low-density amorphous structure of InGaZnO4 at 5.53 grams per cubic centimetre, In atom (neighbours O at 2.05, 2.07, 2.18, 2.19 and 2.23 Å; nearest metal In at 3.14 Å; 2.35 Å from the defect) at an O vacancy (charge +2; the missing O was bonded to 3 In; nearest metals In at 2.3 Å, In at 2.4 Å, In at 3.0 Å, Ga at 3.5 Å and In at 3.6 Å) / DFT (r2SCAN) (remark: such values missed their lab check, which had only other elements; a learned potential made the glass; includes a lasting rearrangement of the glass; the sign means little, as η is near 1) / ¹¹⁵In quadrupolar coupling constant C_Q -159 MHz / electric field gradient asymmetry parameter 0.95